DFT results

InGaZnO4 in a low-density amorphous state at 5.24 g/cm³, Ga atom (bonded to 4 O at 1.83 to 1.92 Å), no defects, quench #7 by DFT-r2SCAN (remark: such values missed their lab check; a learned potential made the glass) => ⁷¹Ga quadrupole coupling constant (C_Q) 20.2 MHz, electric field gradient asymmetry parameter 0.62
bare Mo(110) surface, surface Mo atom (bonded to H and 10 Mo, and to C of the adsorbate; level with the adsorbate-free surface's top heavy atom; one of 2 alike) beside the adsorbed product of the step Pt(MeCp)Me3 → Pt(MeCp)Me2* + Me*, adsorption density 0.89 nm⁻² by RPBE ΔSCF on r2SCAN+rVV10 geometries (remark: its lab check passed, but had no case like this; the product may have lower forms) => Mo 3d5/2 core-level binding energy relative to EF (calibrated against one experimental peak) 227.75 eV, Mo 3d5/2 chemical shift referenced to the substrate's own Mo 3d5/2 line -0.14 eV
a-SiO2 (4.1 OH/nm²), reaction O-H* + Ru(EtCp)(dmpd) → O-Ru(EtCp)* + Hdmpd (Ru(EtCp)(dmpd) = (2,4-dimethylpentadienyl)(ethylcyclopentadienyl)ruthenium) at a full inhibitor layer of bis(dimethylamino)dimethylsilane (bound by SiMe2(NMe2)2 + H* → SiC4H12N* + C2H7N; 2.1 per nm²), less one molecule per cell,, 1.45 nm² surface unit cell, gas-phase pressure of 10 Pa by transition-state theory on rev-vdW-DF2//r2SCAN+rVV10 (remark: not checked against measurements; from a constrained structure, not a true saddle; one patch of a glass that a learned potential made; the reference layer relaxed to a lower form; the slab has a lower form; with estimated vibrations) => common logarithm of the net per-site reaction rate in s⁻¹ at 150 °C, competition from other reactions ignored -9.6, common logarithm of the net per-site reaction rate in s⁻¹ at 250 °C, competition from other reactions ignored -6.8, common logarithm of the net per-site reaction rate in s⁻¹ at 350 °C, competition from other reactions ignored -5.2
hcp Ru (P63/mmc, no. 194), Ru-vacancy-assisted migration of Ru-site Re, path: the lowest for long-range travel by DFT-PBEsol (remark: a rival form or path lies close; this method missed its lab check) => pressure derivative of the migration barrier, dE_m/dP 2.5 Å3, biaxial strain sensitivity of the activation energy for migration, (001) plane, tension positive -89 meV/%, min. dE_m/dε over orientations (uniaxial stress ∥ [100], tensile ε > 0) -64 meV/%, largest (most positive) strain coefficient of the migration energy among orientations, under uniaxial tension along [100] 27 meV/%
monoclinic HfO2 (P21/c, no. 14), Au on the Hf site (Au(Hf)), total magnetic moment 0 μB for q = +1 and 1 μB for q = 0, metastable configuration at q = 0 by DFT-r2SCAN (remark: one charge is never the lowest (negative U); such energies were too low in their lab check) => vertical emission energy for radiative capture of an electron by the defect in charge state +1 2.35 eV, vertical electron photoionization energy of the defect in charge state 0 4.54 eV
Si(111), with one H on each top Si atom, after replacing 7.8 H per nm² by I, removal of one surface atom as SiI(g), 1.15 nm² cell by rev-vdW-DF2//r2SCAN+rVV10 (remark: not checked against measurements; an upper bound) => energy cost of removal at the easiest site found, with any ligands abstracted from the surface 5.17 eV